HSE06 on r²SCAN geometries gives an In atom (bonded to 5 O; 3.37 Å from the defect) at an O vacancy holding one H (charge +1; as H on metal; the missing O was bonded to 1 In and 2 Ga; nearest metals Ga at 1.8 Å, Ga at 1.8 Å, In at 2.2 Å, Zn at 3.4 Å and In at 3.4 Å) in a-InGaZnO₄ at a low density of 5.53 g/cm³ (remark: such values missed their lab check, which had only other elements; a learned potential made the glass) a C_Q (e²qQ/h) of ¹¹⁵In of 306 MHz.